Computed values

Ta$_{2}$SnB (P6$_{3}$/mmc, no. 194) by DFT (r2SCAN) -> real part ε$_{1}$ of the complex permittivity for 633 nm light 2.0, imaginary part of the dielectric function at 633 nm 13
Ba$_{2}$AlGe$_{3}$ (Pmm2, no. 25) by DFT (r2SCAN) -> real part ε$_{1}$ of the complex permittivity for 633 nm light 6.9, imaginary part of the dielectric function at 633 nm 9.8